Within r2SCAN meta-GGA, Ba3ScTi2O9 [P-3m1] is found to have a Ba 5d PDOS at EF (states/eV/Ba atom) of 0.033, a Sc 3d PDOS at EF (states/eV/Sc atom) of 0.009, a Ti 3d PDOS at EF (states/eV/Ti atom) of 0.010 and an O 2p PDOS at EF (states/eV/O atom) of 0.54.
Within r2SCAN meta-GGA, Ta5Mn4Pd [P4/mmm] is found to have a Ta 5d PDOS at EF (states/eV/Ta atom) of 0.31, a Mn 3d PDOS at EF (states/eV/Mn atom) of 0.23 and a Pd 4d PDOS at EF (states/eV/Pd atom) of 0.25.
CmNi2Pt3 [P6/mmm] was studied in r2SCAN meta-GGA, where its Cm 6d partial density of states at the Fermi level per eV per Cm atom equals 0.29, its Cm 5f partial density of states at the Fermi level per eV per Cm atom equals 0.059, its Ni 3d PDOS at EF (states/eV/Ni atom) equals 1.06 and its Pt 5d PDOS at EF (states/eV/Pt atom) equals 0.66.
Hf3Co2Zn3 [P-62m] was studied in r2SCAN meta-GGA, where its Hf 5d PDOS at EF (states/eV/Hf atom) equals 0.84, its Co 3d PDOS at EF (states/eV/Co atom) equals 0.46 and its Zn 3d PDOS at EF (states/eV/Zn atom) equals 0.015.
Within r2SCAN meta-GGA, La5Mg4Cu [P4/mmm] is found to have a La 5d PDOS at EF (states/eV/La atom) of 1.37, a La 4f PDOS at EF (states/eV/La atom) of 0.12 and a Cu 3d PDOS at EF (states/eV/Cu atom) of 0.20.
MnPd3Al [Cmcm] was studied in r2SCAN meta-GGA, where its Mn 3d PDOS at EF (states/eV/Mn atom) equals 0.27, its Pd 4d PDOS at EF (states/eV/Pd atom) equals 0.25 and its Al 3p PDOS at EF (states/eV/Al atom) equals 0.49.
Within r2SCAN+rVV10, Hf5Te8 [C2/m] is found to have a Hf 5d PDOS at EF (states/eV/Hf atom) of 0.84, a Te 5s PDOS at EF (states/eV/Te atom) of 0.005 and a Te 5p PDOS at EF (states/eV/Te atom) of 0.086.
Within r2SCAN meta-GGA, Ca5Ir3O12 [P-62m] is found to have a Ca 3d PDOS at EF (states/eV/Ca atom) of 0.020, an Ir 5d PDOS at EF (states/eV/Ir atom) of 0.58 and an O 2p PDOS at EF (states/eV/O atom) of 0.090.
Within r2SCAN meta-GGA, Fe6CoRh5 [Immm] is found to have a Fe 3d PDOS at EF (states/eV/Fe atom) of 1.17, a Co 3d PDOS at EF (states/eV/Co atom) of 0.17 and a Rh 4d PDOS at EF (states/eV/Rh atom) of 0.29.
LaCoPO [P4/nmm] was studied in r2SCAN meta-GGA, where its La 5d PDOS at EF (states/eV/La atom) equals 0.097, its La 4f PDOS at EF (states/eV/La atom) equals 0.029, its Co 3d PDOS at EF (states/eV/Co atom) equals 0.42, its P 3p PDOS at EF (states/eV/P atom) equals 0.26 and its O 2p PDOS at EF (states/eV/O atom) equals 0.022.
Ca4Mg3Al [P4/mmm] was studied in r2SCAN meta-GGA, where its Ca 3d PDOS at EF (states/eV/Ca atom) equals 0.65 and its Al 3p PDOS at EF (states/eV/Al atom) equals 0.57.
Within r2SCAN meta-GGA, LaNiSb2 [P4/nmm] is found to have a La 5d PDOS at EF (states/eV/La atom) of 0.58, a La 4f PDOS at EF (states/eV/La atom) of 0.12, a Ni 3d PDOS at EF (states/eV/Ni atom) of 0.98, a Sb 5s PDOS at EF (states/eV/Sb atom) of 0.027 and a Sb 5p PDOS at EF (states/eV/Sb atom) of 0.42.
Within r2SCAN+U, CuPd2O4 [Fd-3m] is found to have a Cu 3d PDOS at EF (states/eV/Cu atom) of 0.18, a Pd 4d PDOS at EF (states/eV/Pd atom) of 0.76 and an O 2p PDOS at EF (states/eV/O atom) of 0.32.
TiFeRhSn [F-43m] was studied in r2SCAN meta-GGA, where its Ti 3d PDOS at EF (states/eV/Ti atom) equals 0.36, its Fe 3d PDOS at EF (states/eV/Fe atom) equals 0.50, its Rh 4d PDOS at EF (states/eV/Rh atom) equals 0.26, its Sn 5s PDOS at EF (states/eV/Sn atom) equals 0.013 and its Sn 5p PDOS at EF (states/eV/Sn atom) equals 0.14.
Within r2SCAN meta-GGA, La3Ag2Zn2Si4 [Immm] is found to have a La 5d PDOS at EF (states/eV/La atom) of 0.86, a La 4f PDOS at EF (states/eV/La atom) of 0.066, an Ag 4d PDOS at EF (states/eV/Ag atom) of 0.073, a Zn 3d PDOS at EF (states/eV/Zn atom) of 0.014 and a Si 3p PDOS at EF (states/eV/Si atom) of 0.23.
Within r2SCAN meta-GGA, Mg3RhGa [Pmmn] is found to have a Rh 4d PDOS at EF (states/eV/Rh atom) of 0.57, a Ga 4s PDOS at EF (states/eV/Ga atom) of 0.095 and a Ga 4p PDOS at EF (states/eV/Ga atom) of 0.74.
Within r2SCAN meta-GGA, VCoRhGa [F-43m] is found to have a V 3d PDOS at EF (states/eV/V atom) of 0.35, a Co 3d PDOS at EF (states/eV/Co atom) of 0.11, a Rh 4d PDOS at EF (states/eV/Rh atom) of 0.031, a Ga 4s PDOS at EF (states/eV/Ga atom) of 0.001 and a Ga 4p PDOS at EF (states/eV/Ga atom) of 0.026.
Within r2SCAN meta-GGA, Hf2TiNi3PdAs4 [Pm] is found to have a Hf 5d PDOS at EF (states/eV/Hf atom) of 0.26, a Ti 3d PDOS at EF (states/eV/Ti atom) of 0.42, a Ni 3d PDOS at EF (states/eV/Ni atom) of 0.17, a Pd 4d PDOS at EF (states/eV/Pd atom) of 0.063, an As 4s PDOS at EF (states/eV/As atom) of 0.005 and an As 4p PDOS at EF (states/eV/As atom) of 0.058.
Within r2SCAN meta-GGA, Mg2NbRh4In [P4/mmm] is found to have a Nb 4d PDOS at EF (states/eV/Nb atom) of 0.51, a Rh 4d PDOS at EF (states/eV/Rh atom) of 0.25, an In 5s PDOS at EF (states/eV/In atom) of 0.018 and an In 5p PDOS at EF (states/eV/In atom) of 0.18.
La3YSn12 [P4/mmm] was studied in r2SCAN meta-GGA, where its La 5d PDOS at EF (states/eV/La atom) equals 0.51, its La 4f PDOS at EF (states/eV/La atom) equals 0.25, its Y 4d PDOS at EF (states/eV/Y atom) equals 0.53, its Sn 5s PDOS at EF (states/eV/Sn atom) equals 0.094 and its Sn 5p PDOS at EF (states/eV/Sn atom) equals 0.49.
Cu2O2F [I4/mmm] was studied in r2SCAN meta-GGA, where its Cu 3d PDOS at EF (states/eV/Cu atom) equals 0.42, its O 2p PDOS at EF (states/eV/O atom) equals 0.33 and its F 2p PDOS at EF (states/eV/F atom) equals 0.16.
Within r2SCAN meta-GGA, CrPdPt6 [P4/mmm] is found to have a Cr 3d PDOS at EF (states/eV/Cr atom) of 1.21, a Pd 4d PDOS at EF (states/eV/Pd atom) of 0.99 and a Pt 5d PDOS at EF (states/eV/Pt atom) of 1.21.
Zr2PtAl3 [P63/mmc] was studied in r2SCAN meta-GGA, where its Zr 4d PDOS at EF (states/eV/Zr atom) equals 1.09, its Pt 5d PDOS at EF (states/eV/Pt atom) equals 0.28 and its Al 3p PDOS at EF (states/eV/Al atom) equals 0.20.
Zr20Ge13 [P2/m] was studied in r2SCAN meta-GGA, where its Zr 4d PDOS at EF (states/eV/Zr atom) equals 0.66, its Ge 4s PDOS at EF (states/eV/Ge atom) equals 0.005 and its Ge 4p PDOS at EF (states/eV/Ge atom) equals 0.086.